Simulation summary

Task: estimate the rVV10 result for C12H12N2Te2 in P-1 (at a pressure of 4 GPa) (remark: doubtful: the cell isn't fully relaxed).
Answer: hole mass (harmonic mean over directions) 0.769 m_e

Q: What does r2SCAN meta-GGA give for AlAgS2 in Pna21 (ε_[001] = +3%, uniaxial) (remark: doubtful)?
A: The hole mass (harmonic mean over directions) is 1.106 m_e.

Task: estimate the DFT (PBEsol) result for CuYTe2 in C2/m (remark: doubtful: the gap is so narrow that the bands may be inverted).
Answer: hole mass (harmonic mean over directions) 0.247 m_e

Task: estimate the TPSS result for Sr2SiS4 in Ama2.
Answer: hole mass (harmonic mean over directions) 1.499 m_e

Task: estimate the r2SCAN+D3(BJ) result for HgN6 in P21/c (+1.5% isotropic strain within the (100) plane).
Answer: hole mass (harmonic mean over directions) 2.472 m_e

Q: What does DFT (PBEsol) give for Al3Ga4Sb4As3 in Imm2?
A: The hole mass (harmonic mean over directions) is 0.096 m_e.

Task: estimate the DFT (PBEsol) result for PbTl2HgBr4 in C2/m (-1% isotropic strain within the (100) plane).
Answer: hole mass (harmonic mean over directions) 0.426 m_e, energy relative to the unstrained cell 0.535 meV/atom and mean in-plane stress, positive in tension -0.253 GPa

Q: What does r2SCAN meta-GGA give for ordered In0.5Ga0.25Al0.25P in R3m (+1.6% isotropic strain within the (0001) plane)?
A: The hole mass (harmonic mean over directions) is 0.237 m_e, the energy relative to the unstrained cell is 5.688 meV/atom and the mean in-plane stress, positive in tension is 2.498 GPa.